{"compound": "single N-for-O substitution in an amorphous oxide with cation composition In:Ga:Zn = 5:1:3", "system": "charge +1, as N bonded to an O, with O bonded to In at 2.17 Å, In at 2.21 Å, and N bonded to Zn at 1.91 Å, Zn at 1.91 Å, Zn at 1.93 Å", "method": "r2SCAN meta-GGA", "remark": "a learned potential made the glass", "O-N bond length [Å]": 1.454, "highest harmonic vibrational frequency of the defect atoms (host fixed) [1/cm]": 920, "AIM charge q(O) of that atom [e]": -0.86, "AIM charge q(N) of that atom [e]": -0.83}
{"compound": "single N-for-O substitution in an amorphous oxide with cation composition In:Ga:Zn = 4:1:1", "system": "charge +1, as N bonded to an O, with O bonded to In at 2.14 Å, In at 2.48 Å, and N bonded to In at 2.15 Å, In at 2.19 Å, In at 2.19 Å", "method": "r2SCAN meta-GGA", "remark": "a learned potential made the glass", "O-N bond length [Å]": 1.479, "highest harmonic vibrational frequency of the defect atoms (host fixed) [1/cm]": 798, "AIM charge q(O) of that atom [e]": -0.86, "AIM charge q(N) of that atom [e]": -0.84}